Calculated properties

At the DFT-r2SCAN level, YTiF7 (space group P21/c) shows an elastic constant C44 of 63.6 GPa, an elastic constant C55 of 49.8 GPa, an elastic constant C66 of 43.1 GPa, an elastic constant C15 of 19.2 GPa, an elastic constant C25 of -19.2 GPa and an elastic constant C35 of 0.7 GPa.